Relaxed structures from a DFT study of Si on N's site in InAl7N8 (Cm)

They can include metastable forms and reference structures, such as a clean host or a free molecule. Learned potentials proposed many of the starting structures, and made any amorphous part.

A periodic cell (Al28In4N31Si, charge +3, atomic moments summing to 1 μB), relaxed in r2SCAN with forces of up to 0.14 eV/Å left:
64
Lattice="-5.0701 6.3149 5.4776 5.0701 6.3149 -5.4776 -5.1002 6.3149 -5.4806" pbc="T T T"
Al -0.031 11.026 -8.118
N -0.751 9.462 -7.389
Al -2.626 9.428 -7.253
Al -2.534 12.619 -7.317
N -0.628 12.622 -7.256
Al -2.641 15.786 -7.3
N 2.097 9.463 -5.469
N -3.011 12.644 -5.469
N -3.224 15.798 -5.497
N -2.919 6.311 -5.439
Al -0.808 6.299 -5.416
In -0.004 9.427 -5.447
N -3.224 9.462 -5.422
Al -0.055 12.621 -5.412
Al -5.132 15.741 -5.441
Al -2.529 11.026 -4.753
Al -2.592 14.283 -4.633
N -5.771 14.296 -4.455
N -0.783 7.822 -4.404
Al -2.652 7.948 -4.431
N -5.73 7.981 -4.434
Al 2.607 8.044 -4.425
N -5.741 10.924 -4.427
N -0.735 11.146 -4.418
N -5.683 17.205 -4.411
N -3.205 14.298 -2.816
N -3.223 4.721 -2.654
Al -0.059 4.75 -2.693
Al -5.123 7.903 -2.656
Al -0.062 7.855 -2.702
N 1.868 7.856 -2.725
Al -5.219 11.046 -2.66
Al 0.019 10.998 -2.716
Al -5.137 14.228 -2.716
N 1.874 4.713 -2.648
N -3.23 7.946 -2.643
Al -2.236 12.776 -2.517
N -3.264 11.195 -2.271
N -0.524 12.636 -1.987
N -0.747 6.307 -1.936
N -5.831 9.461 -1.912
Al -7.728 12.616 -1.876
N -0.594 3.149 -1.783
Al -2.504 3.166 -1.825
Al -2.631 6.312 -1.792
N -0.607 9.465 -1.79
N -5.812 12.648 -1.846
Al -2.497 9.435 -1.712
Si -3.464 12.114 -0.572
In -0.026 6.3 0.007
In -5.108 9.46 0.048
In -0.03 12.594 0.027
Al -0.053 3.156 0.05
N -3.184 6.275 0.057
N -2.994 9.364 0.086
Al -2.528 4.729 0.957
Al -2.531 7.802 0.989
Al -7.75 10.976 1.024
N -5.803 7.751 1.065
N -5.88 11.081 1.088
Al -2.411 10.746 1.171
N -3.177 4.71 2.742
Al -5.022 7.949 2.756
N -3.167 7.893 2.772

A periodic cell (Al56In8N63Si, charge +3, atomic moments summing to 1 μB), relaxed in r2SCAN:
128
Lattice="-10.1702 -6.3149 -0.003 10.1702 -6.3149 0.003 0.0301 -6.3149 10.9582" pbc="T T T"
In -5.087 -9.487 0.036
Al 0.021 -9.502 0.031
N 1.932 -9.463 0.012
N -7.948 -6.321 0.003
Al -5.876 -6.322 0.033
N 2.094 -6.324 0
Al 5.063 -6.327 0.035
N 7.021 -6.343 0.023
Al -0.019 -3.167 0.011
N 1.903 -3.187 0.016
N -2.96 -9.592 0.059
Al 7.636 -7.888 0.945
Al -2.518 -11.15 0.984
N -0.628 -10.967 1.018
Al 2.471 -10.975 1.014
N -0.582 -8.054 1.043
Al -7.724 -7.987 1.009
Al 2.555 -7.884 0.956
N 4.433 -7.795 1.007
N 4.42 -4.87 1.018
N -5.827 -4.804 1.046
Al 2.543 -4.763 0.954
Al -2.464 -4.559 1.024
N -0.644 -4.636 1.008
N -0.645 -1.706 1.009
Al -2.395 -8.199 1.139
N -5.859 -7.849 1.064
Al 5.069 -7.884 2.75
N -3.194 -4.777 2.723
N -3.178 -11.078 2.773
Al 5.048 -11.081 2.758
Al -0.02 -11.041 2.782
N 1.881 -11.029 2.8
N -8.307 -7.917 2.795
Al -5.12 -7.881 2.765
N -3.191 -7.892 2.779
Al 0.042 -7.919 2.794
N 1.934 -7.917 2.773
N 6.996 -7.888 2.758
Al 10.134 -7.92 2.777
Al 5.065 -4.76 2.758
Al 0.011 -4.731 2.768
N 1.909 -4.722 2.764
N -0.721 -9.473 3.53
N -5.806 -6.32 3.523
N 4.384 -6.324 3.521
N -0.734 -3.176 3.524
Al -2.502 -12.632 3.63
Al 7.555 -9.488 3.633
Al -2.478 -6.324 3.648
N -0.593 -12.639 3.684
Al 2.475 -12.634 3.666
Al -7.582 -9.478 3.653
N -5.666 -9.478 3.659
Al -2.607 -9.484 3.67
Al 2.606 -9.47 3.666
N 4.526 -9.479 3.672
N -0.565 -6.322 3.658
Al 2.498 -6.316 3.655
N -2.973 -12.597 5.487
Al 0.006 -12.611 5.519
N 1.936 -12.621 5.519
In -10.135 -9.476 5.464
N -8.043 -9.453 5.481
In 0.041 -9.458 5.477
N 2.149 -9.468 5.493
Al 5.055 -9.471 5.517
N 7.012 -9.479 5.495
Al -5.118 -9.447 5.499
N -3.169 -9.407 5.467
In -5.059 -6.303 5.471
N -2.952 -6.283 5.467
Al -0.005 -6.307 5.513
N 1.951 -6.309 5.508
In 5.067 -6.296 5.474
Al -2.476 -14.225 6.165
Al -2.538 -10.937 6.304
Al 2.587 -14.198 6.43
Al -7.617 -11.032 6.418
Al 2.597 -11.044 6.431
Al 7.651 -11.049 6.443
Al -2.525 -7.851 6.419
Al 2.569 -7.89 6.43
N -0.685 -14.086 6.521
N -0.672 -11.159 6.509
N -5.74 -10.916 6.474
N 4.465 -10.93 6.504
N -5.718 -7.988 6.489
N 4.474 -7.998 6.516
N -0.649 -7.773 6.482
N -0.65 -4.835 6.487
N -3.164 -10.946 8.114
Al 0.091 -14.224 8.228
N 1.964 -14.195 8.232
Al 5.102 -14.203 8.232
N -8.278 -11.029 8.218
Al -5.097 -11.001 8.203
Al 0.122 -10.994 8.208
N 1.986 -11.044 8.232
Al 10.162 -11.048 8.227
N -3.15 -7.877 8.227
Al -0.007 -7.867 8.218
N 1.906 -7.884 8.229
Al 5.095 -11.016 8.25
N 7.022 -10.981 8.255
Al 4.998 -7.877 8.279
Al -2.215 -12.469 8.433
N -3.229 -14.047 8.684
N -0.507 -12.599 8.94
Al -7.677 -12.604 9.036
N -5.756 -9.459 8.995
N 4.406 -9.452 9.037
N -0.671 -6.3 9.009
Al 2.531 -15.78 9.124
N -5.767 -12.58 9.078
Al 2.624 -12.623 9.136
N 4.543 -12.615 9.148
Al 7.597 -12.612 9.135
N -0.55 -9.465 9.129
Al 2.519 -9.462 9.139
Al -2.464 -9.433 9.095
Al -2.442 -15.816 9.216
N -0.552 -15.765 9.154
Si -3.442 -13.152 10.379
N -2.939 -9.466 10.929
In 0.011 -12.66 10.956
In -5.058 -9.49 10.95
In 0.068 -6.336 10.955

A periodic cell (Al28In4N31Si, charge +4, atomic moments summing to 0.4 μB), relaxed in r2SCAN with forces of up to 0.12 eV/Å left:
64
Lattice="-5.0701 6.3149 5.4776 5.0701 6.3149 -5.4776 -5.1002 6.3149 -5.4806" pbc="T T T"
In -0.071 12.612 -10.883
Al -0.043 11.03 -8.112
Al -2.624 9.47 -7.258
N -0.746 9.481 -7.339
Al -2.542 12.612 -7.26
Al -2.625 15.755 -7.259
Al 2.554 9.412 -7.218
N -0.628 12.612 -7.212
N -2.849 6.298 -5.445
Al -0.762 6.298 -5.353
N -3.245 9.401 -5.441
N 2.067 9.385 -5.397
In -0.034 9.47 -5.382
N -3.014 12.613 -5.374
Al -0.058 12.613 -5.403
N -3.246 15.825 -5.441
Al -2.712 10.927 -4.625
Al -2.712 14.298 -4.625
N -5.774 10.908 -4.47
N -5.774 14.316 -4.47
N -0.76 7.829 -4.375
Al -2.641 7.927 -4.415
Al 2.576 7.861 -4.368
N -5.725 7.995 -4.389
N -5.725 17.229 -4.388
N -0.827 11.21 -4.302
Al -1.75 12.613 -3.166
Al -0.059 4.745 -2.656
Al -0.058 7.851 -2.656
Al -5.235 10.924 -2.745
Al -5.235 14.301 -2.746
N -3.22 4.656 -2.621
N 1.855 4.734 -2.614
Al -5.113 7.879 -2.635
N -3.22 7.94 -2.621
N 1.856 7.862 -2.615
Al 0.102 10.954 -2.632
N -3.223 11.196 -2.647
N -3.223 14.029 -2.647
N -0.767 6.298 -1.918
N -5.816 9.429 -1.862
Al -7.724 12.613 -1.863
N -0.425 12.613 -1.947
N -0.615 3.132 -1.764
Al -2.642 6.298 -1.772
N -0.615 9.465 -1.765
N -5.598 12.613 -1.818
Al -2.516 9.499 -1.74
Si -3.674 12.613 -1.496
In -0.044 6.296 0.013
Al -0.077 3.116 0.056
N -3.203 6.297 0.086
In -5.104 9.441 0.095
N -3.003 9.525 0.081
Al -0.078 9.479 0.056
Al -2.543 4.697 0.959
Al -2.543 7.898 0.958
Al -7.711 10.984 1.062
Al -2.494 11.049 1.11
N -5.83 11.082 1.103
N -5.897 7.701 1.175
N -3.106 4.696 2.774
N -3.107 7.901 2.773
Al -4.968 7.959 2.846

A periodic cell (Al56In8N63Si, charge +4, atomic moments summing to 0.4 μB), relaxed in r2SCAN:
128
Lattice="-10.1702 -6.3149 -0.003 10.1702 -6.3149 0.003 0.0301 -6.3149 10.9582" pbc="T T T"
Al 0 -9.483 0.039
N -2.94 -9.411 0.004
Al -5.809 -6.315 0.036
In -0.041 -6.314 0.04
Al 5.072 -6.315 0.019
N 7.031 -6.315 0.015
N -2.941 -3.219 0.005
Al 0.001 -3.146 0.039
Al -2.528 -11.049 0.937
Al 2.548 -7.877 0.94
Al 7.642 -7.896 0.94
Al 2.548 -4.753 0.94
N -0.638 -10.954 1.003
Al 2.496 -10.969 0.985
Al -7.674 -7.976 0.982
N -0.606 -8.044 1.038
Al -2.45 -7.907 1.034
N -5.797 -7.831 1.016
N 4.43 -7.787 0.976
N -5.798 -4.799 1.017
N 4.43 -4.843 0.976
Al -2.451 -4.722 1.035
N -0.606 -4.585 1.038
N -0.638 -1.675 1.003
N -3.186 -11.062 2.746
Al -5.113 -7.866 2.739
Al 5.058 -7.886 2.718
N 6.985 -7.883 2.75
Al -5.113 -4.764 2.739
Al 5.058 -4.744 2.718
Al -0.033 -11.035 2.762
N 1.869 -11.039 2.76
N -8.301 -7.905 2.757
N -3.202 -7.868 2.759
Al 0.017 -7.917 2.783
N 1.914 -7.919 2.754
Al 10.138 -7.91 2.765
N -3.202 -4.761 2.759
Al 0.017 -4.712 2.783
N 1.914 -4.711 2.755
N -0.73 -9.483 3.546
N -5.821 -6.315 3.504
N 4.367 -6.315 3.466
N -0.729 -3.147 3.546
Al -2.517 -12.63 3.61
Al 2.466 -12.63 3.641
Al -7.601 -9.466 3.632
N -5.685 -9.462 3.623
Al -2.616 -9.458 3.611
Al 2.569 -9.479 3.635
N 4.486 -9.483 3.627
Al 7.555 -9.487 3.614
Al -2.489 -6.315 3.64
Al 2.478 -6.315 3.62
N -0.606 -12.629 3.686
N -0.574 -6.315 3.656
Al 5.021 -9.526 5.443
Al -5.15 -9.419 5.44
In -5.051 -6.315 5.44
In 5.022 -6.315 5.413
In -0.017 -15.749 5.497
N -3.004 -12.629 5.498
Al -0.018 -12.63 5.491
N 1.897 -12.63 5.509
In -0.017 -9.509 5.497
N 2.086 -9.509 5.472
N 6.971 -9.542 5.457
N -8.084 -9.436 5.469
N -3.2 -9.403 5.455
N -2.945 -6.315 5.475
Al -0.018 -6.315 5.494
N 1.936 -6.315 5.482
Al -2.679 -14.32 6.254
Al -2.679 -10.939 6.254
Al 2.584 -14.198 6.418
Al 2.585 -11.061 6.418
Al 7.647 -11.078 6.429
Al -7.652 -11.032 6.372
N -5.756 -10.911 6.4
N 4.415 -8.034 6.403
Al -2.523 -7.867 6.427
Al 2.519 -7.913 6.375
N 4.447 -10.953 6.477
N -5.723 -7.991 6.475
N -0.644 -7.796 6.484
N -0.644 -4.833 6.484
N -0.803 -14.022 6.607
N -0.803 -11.236 6.607
Al -1.737 -12.63 7.721
Al -5.182 -10.947 8.109
Al 4.988 -7.999 8.112
N 1.996 -14.212 8.223
Al 5.104 -14.208 8.219
N -3.186 -14.051 8.24
N -3.186 -11.21 8.241
Al 5.104 -11.053 8.219
N -8.233 -11.049 8.203
N 1.996 -11.048 8.223
N 7.03 -10.998 8.243
N -3.14 -7.948 8.24
Al 0.007 -7.878 8.22
N 1.938 -7.896 8.206
Al 0.006 -4.752 8.22
Al 0.153 -14.262 8.297
Al 0.153 -10.997 8.297
Al -7.662 -12.629 9.012
N -5.584 -12.63 9.03
N -0.468 -12.63 8.975
N -5.747 -9.468 8.988
N 4.424 -9.478 8.991
N -0.651 -6.315 9.003
N -0.537 -15.788 9.144
Al 2.539 -15.788 9.13
Al 2.632 -12.63 9.138
N 4.552 -12.63 9.129
Al 7.611 -12.63 9.137
N -0.536 -9.471 9.144
Al 2.54 -9.472 9.13
Al -2.439 -15.774 9.154
Al -2.439 -9.486 9.154
Si -3.646 -12.632 9.39
In -5.019 -15.783 10.948
N -7.859 -12.63 10.907
N 2.124 -12.63 10.95
In -5.019 -9.477 10.948
N 1.959 -15.776 10.957
In -10.089 -12.629 10.951
N 1.959 -9.484 10.957
